orthorhombic CaPdIn2 (No. 63), at the r2SCAN equilibrium geometry, lattice constants ordered a < c < b / r²SCAN + Boltzmann transport with a constant mean free path (remark: this method missed its lab check; the bands' parts of the mean Hall coefficient nearly cancel, so unequal scattering could change even its sign) / effective carrier density derived from the magnitude of the averaged Hall coefficient at 295 K: 7.55 ×10²² cm⁻³ / Hall mobility per nm of mean free path at 295 K: 0.525 cm2/V·s
orthorhombic Cu7Cd4As (No. 58), r2SCAN-relaxed structure, c < a < b / PBEsol + Boltzmann transport with a constant mean free path (remark: the same calculation in r2SCAN missed its lab check) / effective carrier density derived from the magnitude of the averaged Hall coefficient at 295 K: 5.15 ×10²² cm⁻³ / Hall mobility per nm of mean free path at 295 K: 0.738 cm2/V·s
L21 Ni2ZnGe, structure optimized with r2SCAN / r²SCAN + Boltzmann transport with a constant mean free path (remark: this method missed its lab check) / effective carrier density derived from the magnitude of the averaged Hall coefficient at 295 K: 12.5 ×10²² cm⁻³ / Hall mobility per nm of mean free path at 295 K: 0.698 cm2/V·s
SrPd2Sb2 (P4/nmm), r2SCAN structure / PBEsol + Boltzmann transport with a constant mean free path (remark: the same calculation in r2SCAN missed its lab check; so anisotropic that a polycrystal's value can lie far from the mean) / effective carrier density derived from the magnitude of the averaged Hall coefficient at 295 K: 4.08 ×10²² cm⁻³ / Hall mobility per nm of mean free path at 295 K: 0.820 cm2/V·s
Y2Al3Si2 (C2/m), r2SCAN structure, axes b < c < a / r²SCAN with spin–orbit coupling + Boltzmann transport with a constant mean free path (remark: the same calculation in r2SCAN missed its lab check) / effective carrier density derived from the magnitude of the averaged Hall coefficient at 295 K: 1.28 ×10²² cm⁻³ / Hall mobility per nm of mean free path at 295 K: 2.50 cm2/V·s
orthorhombic YAlGe (No. 63), at the r2SCAN equilibrium geometry, lattice constants ordered a < c < b / r²SCAN with spin–orbit coupling + Boltzmann transport with a constant mean free path (remark: the same calculation in r2SCAN missed its lab check; so anisotropic that a polycrystal's value can lie far from the mean) / effective carrier density derived from the magnitude of the averaged Hall coefficient at 295 K: 1.58 ×10²² cm⁻³ / Hall mobility per nm of mean free path at 295 K: 1.88 cm2/V·s
ZrIrSn (P-62c), r2SCAN structure / r²SCAN with spin–orbit coupling + Boltzmann transport with a constant mean free path (remark: the same calculation in r2SCAN missed its lab check; so anisotropic that a polycrystal's value can lie far from the mean) / effective carrier density derived from the magnitude of the averaged Hall coefficient at 295 K: 0.804 ×10²² cm⁻³ / Hall mobility per nm of mean free path at 295 K: 1.67 cm2/V·s
beta-Ta2H, structure optimized with r2SCAN, axes chosen so that c > b > a / LAK + Boltzmann transport with a constant mean free path (remark: the same calculation in r2SCAN missed its lab check) / effective carrier density derived from the magnitude of the averaged Hall coefficient at 295 K: 3.70 ×10²² cm⁻³ / Hall mobility per nm of mean free path at 295 K: 1.79 cm2/V·s
orthorhombic Rh5Si3 (No. 55), r2SCAN-relaxed structure, c < a < b / LAK + Boltzmann transport with a constant mean free path (remark: the same calculation in r2SCAN missed its lab check) / effective carrier density derived from the magnitude of the averaged Hall coefficient at 295 K: 3.55 ×10²² cm⁻³ / Hall mobility per nm of mean free path at 295 K: 0.935 cm2/V·s
monoclinic La4C5Cl2 (No. 12), r2SCAN-relaxed structure, b < c < a / r²SCAN with spin–orbit coupling + Boltzmann transport with a constant mean free path (remark: the same calculation in r2SCAN missed its lab check) / effective carrier density derived from the magnitude of the averaged Hall coefficient at 295 K: 1.50 ×10²² cm⁻³ / Hall mobility per nm of mean free path at 295 K: 1.43 cm2/V·s
cubic Ca3Ir4Si4 (No. 217), structure optimized with r2SCAN / r²SCAN with spin–orbit coupling + Boltzmann transport with a constant mean free path (remark: the same calculation in r2SCAN missed its lab check) / effective carrier density derived from the magnitude of the averaged Hall coefficient at 295 K: 4.95 ×10²² cm⁻³ / Hall mobility per nm of mean free path at 295 K: 0.355 cm2/V·s
tetragonal BaPtSn3 (No. 107), structure optimized with r2SCAN / HSE06 + Boltzmann transport with a constant mean free path (remark: the same calculation in r2SCAN missed its lab check) / effective carrier density derived from the magnitude of the averaged Hall coefficient at 295 K: 2.64 ×10²² cm⁻³ / Hall mobility per nm of mean free path at 295 K: 1.12 cm2/V·s